Computed values

r2SCAN run on CuGaO2 with Mg impurities at 10^20.7 cm⁻³, obtained under growth conditions of T = 1100 °C, anion share 1 and Cu share 1 finished: base-10 logarithm of the hole concentration per cm³ = 20.30, thermal ionisation energy of the acceptor = 0.452 eV, common logarithm of the compensating charge per cubic centimetre = 16.2
r2SCAN run on BaIr4Al4 (P4/nmm) finished: total magnetic moment per atom = 0.00 Bohr magnetons per atom
r2SCAN run on Li2Hf5(CN2)2N6 (P-3m1) finished: D_calc = 8.07 g/cm³, energy above the lowest-energy combination of other phases = 47 meV per atom, atomisation energy per atom = 6.49 eV/atom
a learned potential, on a structure that the potential relaxed and DFT didn't run on DyHfGa6 (Fm-3m) finished: mean atomic volume of the structure optimised with a machine-learned potential and not with DFT = 17.77 Å³/atom, formation energy from a machine-learning potential on its own relaxed structure without DFT relaxation = -0.506 eV/atom, ML-potential decomposition energy (negative if stable, structure relaxed by the potential and not by DFT) = 20 meV per atom